1. layered hexagonal aluminum nitride in P63/mmc, No. 194, (0001) slab, 12.6 Å thick layer: PBE surface energy γ 0.8 J/m²
2. WGeSi in I4mm, (110) surface, 7.0 Å film: optB86b-vdW (remark: doubtful: it includes the strain energy of another functional's geometry) surface energy γ 2.2 J/m²
3. InAl3 in Pmmm, (110) surface, 9.6 Å film: PBEsol (remark: doubtful: it includes the strain energy of another functional's geometry) surface energy γ 0.7 J/m²
4. wurtzite cadmium sulphide in P63mc, No. 186, (11-20) slab, 4.2 Å thick layer: PET-OMat-S+D3(BJ) (machine-learned potential) surface energy γ 0.5 J/m²
5. trigonal ordered Ta0.5Nb0.5C in P-3m1, No. 164, (10-10) slab, 16.2 Å thick layer: SevenNet-0 (machine-learned potential) surface energy γ 2.1 J/m²
6. trigonal ordered In0.5Ga0.5Sb in P3m1, No. 156, (11-20) slab, 8.9 Å thick layer: PBEsol surface energy γ 0.4 J/m²
7. orthorhombic ordered W0.5Mo0.5 in Imma, No. 74, (001) slab, 8.9 Å thick layer: PET-OMat-S (machine-learned potential) surface energy γ 3.0 J/m²
8. cubic Ni1 Pt1 Si1 in F-43m, No. 216, (110) slab, 5.8 Å thick layer: MACE-MPA-0 (machine-learned potential) surface energy γ 1.5 J/m²